Q: What does PBEsol give for monoclinic InGaAlP3 (indium gallium aluminum phosphide) (Cm)?
A: The computed band gap Eg is 1.4 eV.

Q: What does optB88-vdW give for rhombohedral InNbS4 (indium niobium sulfide) (R-3m)?
A: The formation enthalpy is -0.7 eV atom⁻¹.